Simulation summary

Calculations on ScTaO4 (P1) with DFT (PBEsol) yield an electron effective mass of 1.87 electron masses. Calculations on silicon ditelluride (I4/mcm) with HSEsol yield an electron effective mass of 0.40 electron masses. With rev-vdW-DF2, we obtain for AlB5N5As (P-6m2) an electron effective mass of 0.13 electron masses. With r2SCAN+rVV10, we obtain for bromine (Cmce) (pressure: 2 GPa) (remark: doubtful) an electron effective mass of 6.75 electron masses. With DFT (PBEsol), we obtain for Y4Ag4Se3STe4 (Pm) (remark: doubtful) an electron effective mass of 0.63 electron masses. With DFT (PBEsol), we obtain for Ca3Nb2O8 (R-3m) an electron effective mass of 0.46 electron masses. Calculations on Hf2ZrGeO8 (C2/m) with DFT (r2SCAN) yield an electron effective mass of 0.65 electron masses. Calculations on wurtzite lithium bromide (pressure: 1.5 GPa) with DFT (r2SCAN) yield an electron effective mass of 0.41 electron masses.